Computed values

With r2SCAN, we obtain for a-Ru₄₆W₂₈N₂₆ (NM calculation, pair cutoffs r_i + r_j + 0.45 Å from covalent radii) (remark: a learned potential made the glass) a mean number of Ru neighbours of N of 1.92, a mean number of W neighbours of N of 2.80, a mean number of N neighbours of Ru of 1.07, a mean number of Ru neighbours of Ru of 6.60, a mean number of W neighbours of Ru of 4.31 and a mean number of N neighbours of W of 2.61.